{"formula": "LuIn2GaO6", "sg": "P-6m2, No. 187", "xc": "PET-OMat-S (machine-learned potential)", "bulk modulus [GPa]": 151}
{"formula": "ZrPt2", "sg": "Immm", "case": "on the lattice of NbPt2", "xc": "r2SCAN", "mean nearest-neighbour (NN) spacing [Å]": 2.807, "average nearest-neighbor distance at the 12-coordinate Zr site [Å]": 2.819}
{"formula": "WHf3S8", "sg": "P-6m2, No. 187", "xc": "rSCAN", "calculated E_gap [eV]": 0.00}
{"formula": "Ca2Co2BSi", "sg": "Immm", "case": "-3% biaxial strain in the (100) plane", "xc": "PET-OMAD-S (machine-learned potential)", "wavenumber of the lowest-lying optical phonon at the Brillouin zone centre (negative if imaginary) [cm^-1]": 100.3}
{"formula": "CoNi3Ga4Ge4", "sg": "I-42m, No. 121", "xc": "LDA", "remark": "doubtful: it includes the strain energy of another functional's geometry", "energy of mixing ΔE_mix (reference states: CoGaGe and NiGaGe, both in space group P4/nmm) [meV/atom]": 3.713}
{"formula": "Y2Si2O7", "sg": "C2/m, No. 12", "case": "lattice parameters set to Sc2Si2O7 values", "xc": "HSE06", "calculated E_gap [eV]": 7.03}
{"formula": "Sn2GePb5", "sg": "Cmm2", "xc": "r2SCAN", "density [g/cc]": 7.417, "mean nearest-neighbour (NN) spacing [Å]": 2.818, "lattice parameter along the a axis [Å]": 9.415, "lattice parameter b [Å]": 9.505, "c-axis lattice parameter [Å]": 6.735, "average nearest-neighbor distance at the 4-coordinate Pb site [Å]": 2.946}
{"formula": "TiV5Al2C4", "sg": "P3m1, No. 156", "xc": "PBEsol", "intrinsic resistivity at 300 K [uOhm cm]": 21.6}
{"formula": "LiTiIrSi", "sg": "F-43m", "xc": "HSE06", "calculated E_gap [eV]": 1.81}
{"formula": "PtAgCu3", "sg": "R3m", "xc": "MACE-MPA-0 (machine-learned potential)", "formation energy [eV/atom]": 0.00}
{"formula": "Sr2Ca2SbBiO", "sg": "I4mm", "case": "-2% uniaxial strain along [001]", "xc": "HSE06", "calculated smallest direct gap [eV]": 1.532}
{"formula": "Mg3Cu2In", "sg": "P4/mmm, No. 123", "xc": "MS0", "density of electronic states g(E) within roughly 0.2 eV on either side of the Fermi level [states/eV per atom]": 0.293}
{"formula": "SrIn5", "sg": "P6/mmm", "xc": "LDA", "remark": "without LO-TO splitting", "ω_max(Γ) [cm^-1]": 139}
{"formula": "Sc3Bi2Se", "sg": "Immm", "case": "on the lattice of Sc3Sb2Se", "xc": "r2SCAN", "density of electronic states g(E) within roughly 0.2 eV on either side of the Fermi level [states/eV per atom]": 0.392}
{"formula": "Cr2AlGaS6", "sg": "Cm, No. 8", "xc": "optB88-vdW+U", "magnetic moment [μB per atom]": 0.60}
{"formula": "Pb3Sb2S4Te2", "sg": "R-3m", "xc": "rVV10", "remark": "doubtful: the gap is so narrow that the bands may be inverted", "hole effective mass (harmonic mean over directions) [m0]": 0.105}
{"formula": "Zn4S3Te", "sg": "I-42m, No. 121", "xc": "PBEsol", "formation energy [eV/atom]": -0.69}
{"formula": "wurtzite-stannite Cu2ZnSiS4", "case": "+1.5% axial strain in the [001] direction", "xc": "r2SCAN", "maximum first-shell Zn–neighbour separation r_max [Å]": 2.368, "average transverse strain [%]": -0.362}
{"formula": "MoNi3", "sg": "Pmmm, No. 47", "xc": "RPA@r2SCAN", "formation energy [eV/atom]": 0.02}
{"formula": "NaCl-type LaP", "xc": "PBEsol", "bulk modulus [GPa]": 78, "experimental value": "bulk modulus = 67 GPa"}
{"formula": "Ta4AlW5", "sg": "P4/mmm", "case": "-1% biaxial strain in the (001) plane", "xc": "EAM (force field)", "remark": "without LO-TO splitting", "ω_max(Γ) [cm^-1]": 274}
{"formula": "Rb2PtO2", "sg": "Immm, No. 71", "xc": "EV93", "calculated smallest direct gap [eV]": 1.816}
{"formula": "NbSbP2O10", "sg": "P4mm", "xc": "r2SCAN+D3(BJ)-ATM", "low-frequency dielectric constant": 11.2}
{"formula": "LaTaNbAu2", "sg": "I-4m2", "xc": "SCAN", "density of electronic states g(E) within roughly 0.2 eV on either side of the Fermi level [states/eV per atom]": 1.205}
{"formula": "CsTaOBr2Cl2", "sg": "C2, No. 5", "xc": "r2SCAN+D3(BJ)-ATM", "CBM effective mass [m0]": 1.70}
{"formula": "Pb2ZnSe2Te", "sg": "P-3m1, No. 164", "xc": "PBEsol", "wavenumber of the lowest-lying optical phonon at the Brillouin zone centre (negative if imaginary) [cm^-1]": 14.96}
{"formula": "Co6SiGe2", "sg": "P-62m, No. 189", "xc": "r2SCAN", "remark": "doubtful", "wavenumber of the lowest-lying optical phonon at the Brillouin zone centre (negative if imaginary) [cm^-1]": -190.4}
{"formula": "CsKH2", "sg": "R3m, No. 160", "xc": "MACE-MPA-0+D3(BJ) (machine-learned potential)", "average volume per atom [Å^3/atom]": 25.6}
{"formula": "HfNb3Ga2N2", "sg": "P3m1, No. 156", "xc": "r2SCAN+rVV10", "density of electronic states g(E) within roughly 0.2 eV on either side of the Fermi level [states/eV per atom]": 0.492}
{"formula": "Pt6ZnSb", "sg": "Fm-3m", "xc": "SG4", "bulk modulus [GPa]": 241}
{"formula": "Ag2GaBTe2Se2", "sg": "C2", "xc": "optB88-vdW", "remark": "doubtful: it includes the strain energy of another functional's geometry", "energy of mixing ΔE_mix (reference states: Ag2GaBSe4 and Ag2GaBTe4, both in space group I-4) [meV/atom]": 9.404}
{"formula": "NaAlBiH", "sg": "P63mc", "xc": "PBEsol", "formation energy [eV/atom]": -0.15}